1. H at an interstitial site in amorphous In-Ga-Sn oxide (In:Ga:Sn = 1:1:1 at. ratio): r²SCAN (remark: a learned potential made the glass; probably too shallow; leaves out levels buried in the valence band) σ(occupied KS H level) over sites, q = -1 0.26 eV